Calculated properties

r2SCAN+rVV10 gives one Ni atom on free-standing pristine monolayer 1T-TiS2 (at the transition state for passing through) a distance from the sheet's mid-plane of 0.17 Å, a Bader charge of Ni of 0.08 e, a Hirshfeld moment of Ni of 0.00 μB, a net spin moment of 0 μB, a shortest Ni-S distance of 2.06 Å and a shortest Ni-Ti distance of 2.28 Å.
r2SCAN+rVV10 gives single Ir atom on unsupported 1H-phase MoTe2 monolayer with one Mo atom removed (at the preferred binding site) a distance from the sheet's mid-plane of 0.00 Å, a Bader charge of Ir of -0.49 e, a Hirshfeld moment of Ir of 0.12 μB, a net spin moment of 1 μB and a shortest Ir-Te distance of 2.61 Å.
r2SCAN+rVV10 predicts that single Cr atom on freestanding pristine monolayer 1H-MoSe2 (at its adsorption site) (remark: this method missed its lab check) has a distance from the sheet's mid-plane of 3.31 Å.
r2SCAN+rVV10 predicts that one W atom on free-standing graphene with a four-atom hole (one C and its three neighbours) whose 6 rim atoms each carry one H (at the transition state for passing through) has a distance from the sheet's mid-plane of 0.57 Å, a Bader charge of W of 1.00 e, a Hirshfeld moment of W of 3.30 μB, a net spin moment of 4 μB, a shortest W-H distance of 2.08 Å and a shortest W-C distance of 2.13 Å.